Computed values

gas-phase electron-impact dissociative ionization e + BCl2I → BClI⁺ + Cl + 2e; ωB97M-V//ωB97X-D3(BJ) (remark: not checked against measurements); thermochemical threshold energy at 0 K: 12.03 eV
gas-phase dissociative electron attachment e⁻ + Ge(tBu)Cl3 → Ge(tBu)Cl2⁻ + Cl; B2GP-PLYP-D3(BJ)//ωB97X-D3(BJ) (remark: not checked against measurements); thermochemical threshold energy at 0 K: 1.19 eV
the gas-phase dissociative ionization e⁻ + NiPr2 → NiPr⁺ (rearranged) + iPr + 2 e⁻, parent molecule: diisopropylaminyl radical; r2SCAN-D4//ωB97X-D3(BJ) (remark: not checked against measurements); thermochemical threshold energy at 0 K: 9.16 eV
the gas-phase dissociative ionization e⁻ + AlHF → AlH + F⁺ + 2 e⁻; CCSD(T)//ωB97X-D3(BJ) (remark: not checked against measurements); thermochemical threshold energy at 0 K: 22.60 eV
gas-phase dissociative ionization e⁻ + Hf(CH2Ph)Cl3 → Hf(CH2Ph)Cl2⁺ (rearranged) + Cl + 2 e⁻; r2SCAN-D4//ωB97X-D3(BJ) (remark: not checked against measurements); thermochemical threshold energy at 0 K: 10.80 eV
gas-phase ion-pair formation e⁻ + Ta(NEtMe)3 → Ta(NEtMe)2⁺ (rearranged) + NEtMe⁻ + e⁻; B2GP-PLYP-D3(BJ)//ωB97X-D3(BJ) (remark: not checked against measurements; a ground state's spin is unsure); thermochemical threshold energy at 0 K: 8.68 eV
the gas-phase dissociative electron attachment e⁻ + MoO(Me-amd)2 → MoO(Me-amd) + Me-amd⁻, Me-amd: N,N'-dimethylacetamidinato; r2SCAN-D4//ωB97X-D3(BJ) (remark: not checked against measurements); thermochemical threshold energy at 0 K: 2.79 eV
dissociative electron ionisation of isolated Mo(NH3) (products: Mo⁺, NH3, 2 e⁻); CCSD(T)//ωB97X-D3(BJ) (remark: not checked against measurements; a ground state's spin is unsure); thermochemical threshold energy at 0 K: 7.31 eV
the gas-phase dissociative electron attachment e⁻ + SiMe3(dmp) → SiMe2(dmp) + CH3⁻, dmp: 3-dimethylaminopropyl; ωB97M-V//ωB97X-D3(BJ) (remark: not checked against measurements); thermochemical threshold energy at 0 K: 3.93 eV
gas-phase dissociative electron attachment e⁻ + AlMe2I → AlMeI⁻ + CH3; PBE0-D3(BJ)//ωB97X-D3(BJ) (remark: not checked against measurements); thermochemical threshold energy at 0 K: 1.66 eV
F⁺ fragment ion production via e⁻ + SiF(SH) → Si(SH) + F⁺ + 2e⁻ in the gas phase; ωB97M-V//ωB97X-D3(BJ) (remark: not checked against measurements); thermochemical threshold energy at 0 K: 23.63 eV
gas-phase dissociative electron attachment e⁻ + BH2Ph → BHPh⁻ + H; CCSD(T)//ωB97X-D3(BJ) (remark: not checked against measurements); thermochemical threshold energy at 0 K: 3.85 eV
gas-phase DEA reaction C2F5CN + e⁻ → CF2CF2CN⁻ + F, parent molecule: pentafluoropropionitrile; CCSD(T)//ωB97X-D3(BJ) (remark: not checked against measurements); thermochemical threshold energy at 0 K: 2.99 eV
dipolar dissociation (DD) channel e⁻ + ZrHF3 → H⁻ + [ZrF3]⁺ + e⁻ (gas phase); CCSD(T)//ωB97X-D3(BJ) (remark: not checked against measurements); thermochemical threshold energy at 0 K: 10.36 eV
gas-phase electron-impact dissociative ionization e + AlCl3(OH2) → AlCl2(OH2)⁺ + Cl + 2e; r2SCAN-D4//ωB97X-D3(BJ) (remark: not checked against measurements); thermochemical threshold energy at 0 K: 11.56 eV
the gas-phase dissociative electron attachment e⁻ + InMe2Et → InMe2⁻ + C2H5; ωB97M-V//ωB97X-D3(BJ) (remark: not checked against measurements); thermochemical threshold energy at 0 K: 1.26 eV
gas-phase dissociative ionization e⁻ + Sb(vinyl)Cl2 → Sb(vinyl)Cl + Cl⁺ + 2 e⁻; CCSD(T)//ωB97X-D3(BJ) (remark: not checked against measurements); thermochemical threshold energy at 0 K: 16.25 eV
gas-phase DEA reaction RhCl2(OH) + e⁻ → RhCl(OH)⁻ + Cl; ωB97M-V//ωB97X-D3(BJ) (remark: not checked against measurements; a ground state's spin is unsure); thermochemical threshold energy at 0 K: -0.38 eV
vapor-phase ion-pair formation reaction [LiBr]2 + e⁻ → [LiBr]⁺ + [LiBr]⁻ + e⁻; PBE0-D3(BJ)//ωB97X-D3(BJ) (remark: not checked against measurements); thermochemical threshold energy at 0 K: 10.34 eV
gas-phase dissociative ionization e⁻ + Si(O)HMe → Si(O)H⁺ (rearranged) + CH3 + 2 e⁻; PBE0-D3(BJ)//ωB97X-D3(BJ) (remark: not checked against measurements); thermochemical threshold energy at 0 K: 9.88 eV
gas-phase ion-pair formation e⁻ + InMe(SH) → InMe⁺ + SH⁻ + e⁻; ωB97M-V//ωB97X-D3(BJ) (remark: not checked against measurements); thermochemical threshold energy at 0 K: 6.97 eV
gas-phase dissociative ionization e⁻ + InMeF2 → InF2⁺ + CH3 + 2 e⁻; r2SCAN-D4//ωB97X-D3(BJ) (remark: not checked against measurements); thermochemical threshold energy at 0 K: 11.53 eV
gas-phase ion-pair formation e⁻ + Ni(CO)3(NCMe) → Ni(CO)3⁻ + MeCN⁺ + e⁻, NCMe: acetonitrile; ωB97M-V//ωB97X-D3(BJ) (remark: not checked against measurements; the double hybrid and the other functionals disagree); thermochemical threshold energy at 0 K: 11.49 eV
the gas-phase dissociative ionization e⁻ + MoHCl4 → MoHCl3 + Cl⁺ + 2 e⁻; B2GP-PLYP-D3(BJ)//ωB97X-D3(BJ) (remark: not checked against measurements); thermochemical threshold energy at 0 K: 15.28 eV
the gas-phase ion-pair formation e⁻ + Zr(MeCp)2Me(OMe) → Zr(MeCp)2Me⁺ + OCH3⁻ + e⁻; ωB97M-V//ωB97X-D3(BJ) (remark: not checked against measurements); thermochemical threshold energy at 0 K: 8.43 eV
gas-phase electron-impact dissociative ionization e + TeBr3 → TeBr2⁺ + Br + 2e; ωB97M-V//ωB97X-D3(BJ) (remark: not checked against measurements); thermochemical threshold energy at 0 K: 9.53 eV
the gas-phase ion-pair formation e⁻ + AcOtBu → tBu⁺ + OAc⁻ + e⁻, parent molecule: tert-butyl acetate; r2SCAN-D4//ωB97X-D3(BJ) (remark: not checked against measurements); thermochemical threshold energy at 0 K: 7.08 eV
electron-impact ion-pair formation from gas-phase SiCl2(NH2) yielding SiCl2⁺ and NH2⁻; B2GP-PLYP-D3(BJ)//ωB97X-D3(BJ) (remark: not checked against measurements); thermochemical threshold energy at 0 K: 11.62 eV
gas-phase dissociative electron attachment e⁻ + HfCp(OH)2 → HfCp(OH)⁻ + OH; B2GP-PLYP-D3(BJ)//ωB97X-D3(BJ) (remark: not checked against measurements; spin-contaminated); thermochemical threshold energy at 0 K: 5.35 eV
the gas-phase dissociative ionization e⁻ + B2(OH)4 → HOB(OH)B(O)OH⁺ (rearranged) + H + 2 e⁻, parent molecule: tetrahydroxydiboron; PBE0-D3(BJ)//ωB97X-D3(BJ) (remark: not checked against measurements); thermochemical threshold energy at 0 K: 9.44 eV
gas-phase dissociative ionization e⁻ + GaMe2Br → GaMe2 + Br⁺ + 2 e⁻; CCSD(T)//ωB97X-D3(BJ) (remark: not checked against measurements); thermochemical threshold energy at 0 K: 15.81 eV
the gas-phase ion-pair formation e⁻ + PdOBr → PdO⁺ + Br⁻ + e⁻; CCSD(T)//ωB97X-D3(BJ) (remark: not checked against measurements); thermochemical threshold energy at 0 K: 8.16 eV